r²SCAN+rVV10 run on a free-standing (110) film of 2 cation layers cut from tetragonal (P42/nmc) HfO2, indexed on a 3.6 × 3.6 × 5.2 Å cell, with 2 H2O taken up on each face per 26 Å² cell (remark: not checked against measurements; sensitive to the arrangement of H; the k-mesh can miss a band edge) finished: average ionization potential of the two surfaces = 5.55 eV, electron affinity χ (two-surface average) = 0.71 eV, calculated VBM–CBM gap (counting any surface states) = 4.84 eV
r²SCAN+rVV10 run on a free-standing (011) film of 8 cation layers cut from monoclinic (P21/c) ZrO2, with 3 H2O taken up on each face per 38 Å² cell (remark: not checked against measurements; sensitive to the arrangement of H; the k-mesh can miss a band edge) finished: average ionization potential of the two surfaces = 6.06 eV, electron affinity χ (two-surface average) = 1.68 eV, calculated VBM–CBM gap (counting any surface states) = 4.39 eV
one-shot HSE06 on r²SCAN+rVV10 orbitals and geometries run on free-standing (100) slab of nonpolar orthorhombic (Pbcn) Hf₀.₅Zr₀.₅O₂ with 6 cation layers, indexed on a 4.9 × 5.7 × 5.2 Å cell, Hf and Zr in alternate planes, in-plane lattice relaxed, with areas as cut, bare (remark: this method missed its lab check; the k-mesh can miss a band edge) finished: E_vac − E_VBM(bulk) averaged over both surfaces = 8.89 eV